Simulation summary

| crystal | space group | theory | remark | mean electron effective mass [electron masses] |
|---|---|---|---|---|
| AuAlSe₂ | R-3m, #166 | MS2 | doubtful | 0.17 |